First-principles data

Ba3Rh2Zn4 (space group C2/m) by r2SCAN -> interband ε2 (3 eV) 7.6, interband ε2 (5 eV) 4.0
SrPuGeO5 (space group C2/c) by r2SCAN -> hole mass (along c) 1.6 m_e
tetragonal LaAg4Al8 intermetallic (space group I4/mmm, #139) by r2SCAN -> colour CIELAB (L*) 85, colour CIELAB (a*) 1, colour CIELAB (b*) -1, colour CIELAB (C*) 1
Sc4AsSe2S (space group P2/m) by r2SCAN -> resistivity times mean free path along worst axis 23.0 ×10⁻¹⁶ Ω m²
VS (space group Cmcm) by r²SCAN shifted to the HSE06 gap -> onset of direct absorption at 1 per μm 2.84 eV, calculated onset above band gap 0.17 eV, onset of direct absorption at 10 per μm 2.97 eV, direct absorption at 589 nm 0.00 per μm, efficiency of an ideal solar cell 0.5 μm thick by direct absorption 6.3 %
hexagonal barium zinc tin germanide (Ba2Zn2SnGe) (space group P-6m2, #187) by r2SCAN -> energy of formation -0.6 eV/atom
orthorhombic Zr4PdCu3 intermetallic (space group Pmm2, #25) by r2SCAN -> field gradient Vzz (Pd) 11.2 ×10²¹ V/m², field gradient's asymmetry (Pd) 0.45, quadrupole coupling size (Pd) 179 MHz, highest NQR line (Pd) 51.7 MHz
tetragonal AcSbS (space group P4/nmm, #129) by HSE06 -> calculated band gap 0.0 eV
monoclinic FeKGe2O6 (space group C2/c, #15) by r²SCAN+U -> hole mass (along b) 5.4 m_e, hole mass (at 10° from a) 5.6 m_e, hole mass (at 10° from the normal to the ab plane) 23 m_e
monoclinic LaMgZn11 intermetallic (space group C2/m, #12) by r2SCAN -> absorption of a small sphere in water (400 to 700 nm) 9.4 μm²/μm³, absorption of a small sphere in water (700 to 1350 nm) 2.9 μm²/μm³
rhombohedral cesium lead cerium telluride (Cs3PbCe3Te8) (space group R-3m, #166) by r²SCAN+rVV10 -> plasma frequency 0.08 eV, rms Fermi velocity 0.10 ×10⁵ m/s, resistivity times mean free path 909 ×10⁻¹⁶ Ω m², lowest plasma frequency 0.03 eV, highest plasma frequency 0.10 eV, resistivity times mean free path along best axis 613 ×10⁻¹⁶ Ω m²
cubic Er4RhIn intermetallic (space group F-43m, #216) by r2SCAN -> permittivity at 633 nm (ε1) 0.82, permittivity at 633 nm (ε2) 14
tetragonal iron cobalt nitride (Fe6Co2N) (space group I4/mmm, #139) by r2SCAN -> site moments (Co) 2.06 μB
C9H6O4Zn (space group P21/c) by r²SCAN+rVV10 -> calculated band gap 3.2 eV
hexagonal Ti4CuN2S (space group P-6m2, #187) by r2SCAN -> electrons per atom (filled shells, S 3p) 4.6, band centre from the Fermi level (filled shells, S 3p) -5.63 eV
MnCo2Pt8 (space group C2/m) by r²SCAN+SOC -> magnetic anisotropy constant 2.16 MJ/m³, magnetic anisotropy energy 0.72 meV per magnetic atom, magnetic anisotropy field 7.0 T, magnetic hardness parameter 2.13, bound on the energy product 119 kJ/m³, spin magnetisation 0.77 T
tetragonal iron gold oxide (FeAuO4) (space group I4_1md, #109) by HSE06 -> calculated band gap 1.6 eV
zinc-blende GeSi (space group F-43m) by GW (G₀W₀@r²SCAN) -> calculated least direct gap 2.61 eV, quasiparticle weight at valence top 0.78, quasiparticle weight at conduction bottom 0.79, calculated band gap with spin-orbit coupling 1.19 eV, calculated least direct gap with spin-orbit coupling 2.56 eV; vs experiment: Si0.5Ge0.5 (alloy, amorphous): optical gap 1.45 eV (film, hydrogenated a-Si,Ge:H, about 50 at.% Ge, glow discharge, Tauc plot)
tetragonal YMg4Pt5 intermetallic (space group P4/mmm, #123) by r2SCAN -> permittivity at 633 nm (ε1) -13, permittivity at 633 nm (ε2) 14
trigonal barium lanthanum bismuth oxide (Ba3LaBi2O9) (space group P-3m1, #164) by r2SCAN -> states at the Fermi level 0.13 per eV per atom
triclinic C20H26FNO2 (space group P1, #1) by r²SCAN+rVV10 -> mean Bader basin volume (C) 8.9 Å³, mean Bader basin volume (H) 6.7 Å³, mean Bader basin volume (O) 15.7 Å³, mean Bader basin volume (N) 23.1 Å³, mean Bader basin volume (F) 16.1 Å³
monoclinic Ba2Ca3Au4 intermetallic (space group P2_1/c, #14) by r2SCAN -> mean Bader charge (Ba) 1.18 e, mean Bader charge (Ca) 1.35 e, mean Bader charge (Au) -1.60 e
orthorhombic Y2Zn3Ga intermetallic (space group Pmm2, #25) by r2SCAN -> electrons per atom (filled shells, Y 4d) 2.5, band centre from the Fermi level (filled shells, Y 4d) -1.99 eV, electrons per atom (filled shells, Zn 3d) 9.9, band centre from the Fermi level (filled shells, Zn 3d) -7.32 eV, electrons per atom (filled shells, Ga 4s) 1.3, band centre from the Fermi level (filled shells, Ga 4s) -6.58 eV
MnInF5 (space group C2/c) by r²SCAN+U -> mean spins with what they induce (Mn) 5 μB